Computed values

A nearest-neighbor Li(Ga)–Mn(Ga) pair in GaN (charge 0, spin 1, about Cs symmetry, nucleus: Ga with 4 N at 1.92 to 2.00 Å, 3.18 Å from the atom with the most spin, mean of 2 alike) was studied in HSE06 hybrid DFT (remark: the isotropic part lacks core polarization), where its principal value of A(⁶⁹Ga) closest to zero equals 32.9 MHz, its gallium-69 hyperfine parameter along the principal axis of second-strongest coupling equals 33.2 MHz and its gallium-69 hyperfine parameter along the principal axis of strongest coupling equals 39.3 MHz. Within HSE06 hybrid DFT, the point defect As(Ga) in β-Ga2O3 (charge +1, spin 1/2, on the Ga site with 4 O at a mean 1.84 Å, about Cs symmetry, nucleus: Ga with 6 O at 1.92 to 2.11 Å, 3.54 Å from the atom with the most spin, mean of 2 alike) (remark: this charge is never the stable one; the isotropic part lacks core polarization) is found to have a principal value of A(⁶⁹Ga) closest to zero of 49.8 MHz, a gallium-69 hyperfine parameter along the principal axis of second-strongest coupling of 50.2 MHz and a gallium-69 hyperfine parameter along the principal axis of strongest coupling of 56.5 MHz.